r2SCAN+U predicts that PdMnTeO6 (P-31c) has a Mn-projected spin moment magnitude from a calculation with spin-orbit coupling of 4.26 μB. r2SCAN+U gives FeCoBi2O6 (P4mm) a Co-projected spin moment magnitude from a calculation with spin-orbit coupling of 2.74 μB and a Fe-projected spin moment magnitude from a calculation with spin-orbit coupling of 3.69 μB. r2SCAN+rVV10 gives NpLi2Br6 (P-31c) a Np-projected spin moment magnitude from a calculation with spin-orbit coupling of 2.82 μB. r2SCAN predicts that Ti4CrBi2 (I4/mcm) has a Ti-projected spin moment magnitude from a calculation with spin-orbit coupling of 0.28 μB, a Cr-projected spin moment magnitude from a calculation with spin-orbit coupling of 1.17 μB and a net spin magnetisation including spin-orbit coupling of 0.27 μB per formula unit. r2SCAN gives Cu2GdTlF8 (I422) a Gd-projected spin moment magnitude from a calculation with spin-orbit coupling of 6.86 μB, a Cu-projected spin moment magnitude from a calculation with spin-orbit coupling of 0.76 μB and a net spin magnetisation including spin-orbit coupling of 8.97 μB per formula unit. r2SCAN+U+rVV10 predicts that Fe2CuCsI8 (C2/m) has a Fe-projected spin moment magnitude from a calculation with spin-orbit coupling of 3.75 μB. r2SCAN predicts that VPa3Ba4O12 (Im-3m) has a Pa-projected spin moment magnitude from a calculation with spin-orbit coupling of 0.24 μB, a V-projected spin moment magnitude from a calculation with spin-orbit coupling of 2.20 μB and a net spin magnetisation including spin-orbit coupling of 3.88 μB per formula unit. r2SCAN predicts that Fe3U2Si5 (Ibam) has a U-projected spin moment magnitude from a calculation with spin-orbit coupling of 1.89 μB. r2SCAN gives Np2SrF11 (Ibam) a Np-projected spin moment magnitude from a calculation with spin-orbit coupling of 2.02 μB and a net spin magnetisation including spin-orbit coupling of 4.73 μB per formula unit. r2SCAN predicts that FeTaHf2 (P4/mmm) has a Hf-projected spin moment magnitude from a calculation with spin-orbit coupling of 0.15 μB, a Fe-projected spin moment magnitude from a calculation with spin-orbit coupling of 1.26 μB and a net spin magnetisation including spin-orbit coupling of 0.53 μB per formula unit. r2SCAN+rVV10 predicts that Ti2NpNa3Te6 (C2/m) has a Np-projected spin moment magnitude from a calculation with spin-orbit coupling of 3.60 μB, a Ti-projected spin moment magnitude from a calculation with spin-orbit coupling of 1.02 μB and a net spin magnetisation including spin-orbit coupling of 5.89 μB per formula unit. r2SCAN+U predicts that Tl2GaPuBr6 (P21/c) has a Pu-projected spin moment magnitude from a calculation with spin-orbit coupling of 4.64 μB and a net spin magnetisation including spin-orbit coupling of 4.85 μB per formula unit. r2SCAN predicts that W2FeIr9 (P4/mmm) has a Fe-projected spin moment magnitude from a calculation with spin-orbit coupling of 3.46 μB. r2SCAN+rVV10 predicts that PaLa2Cs3Se6 (C2/m) has a Pa-projected spin moment magnitude from a calculation with spin-orbit coupling of 1.08 μB. r2SCAN+U gives Ce3Pu2O9 (I-4m2) a Pu-projected spin moment magnitude from a calculation with spin-orbit coupling of 3.82 μB and a net spin magnetisation including spin-orbit coupling of 9.63 μB per formula unit. r2SCAN gives CmPdCuSi2 (I-4m2) an absolute local spin moment on curium including SOC of 6.71 μB.